Relaxed structures from a DFT study of these cases:
- cleavage on the (11-20) plane of Zr (P63/mmc)
- the (11-20) surface of Zr (P63/mmc); cut between atomic planes 1.62 Å apart

They can include metastable forms, forms that only their symmetry keeps from distorting, and reference structures, such as a clean host or a free molecule. Many lattices were held, and may come from another functional. Learned potentials proposed many of the starting structures, and made any amorphous part.

A slab (20 Zr atoms), relaxed in r2SCAN with the first 6 atoms held:
20
Lattice="5.1526 0 0 0 5.6227 0 0 0 28.7" pbc="T T F"
Zr 1.288 1.874 12.743
Zr 3.864 3.748 12.743
Zr 3.864 0.937 14.366
Zr 1.288 4.686 14.366
Zr 1.288 1.874 15.989
Zr 3.864 3.748 15.989
Zr 3.864 3.88 6.524
Zr 3.864 0.892 7.94
Zr 1.288 4.606 7.96
Zr 1.288 1.851 9.479
Zr 3.864 3.768 9.499
Zr 3.864 0.938 11.139
Zr 1.288 4.656 11.116
Zr 3.864 0.967 17.615
Zr 1.288 4.685 17.592
Zr 1.288 1.854 19.232
Zr 3.864 3.771 19.253
Zr 3.864 1.017 20.771
Zr 1.288 4.731 20.791
Zr 1.288 1.743 22.208

A slab (20 Zr atoms), relaxed in r2SCAN with the first 4 atoms held:
20
Lattice="5.1526 0 0 0 5.6227 0 0 0 27.1" pbc="T T F"
Zr 1.288 1.875 12.743
Zr 3.864 3.749 12.743
Zr 3.864 0.938 14.366
Zr 1.288 4.686 14.366
Zr 1.284 1.744 6.408
Zr 3.866 3.89 6.405
Zr 3.862 0.896 7.911
Zr 1.288 4.732 7.907
Zr 1.286 1.867 9.507
Zr 3.865 3.759 9.504
Zr 3.864 0.94 11.118
Zr 1.288 4.685 11.116
Zr 1.289 1.873 15.99
Zr 3.864 3.75 15.993
Zr 3.867 0.946 17.602
Zr 1.288 4.676 17.605
Zr 1.29 1.917 19.198
Zr 3.865 3.703 19.201
Zr 3.868 1.069 20.7
Zr 1.286 4.546 20.704
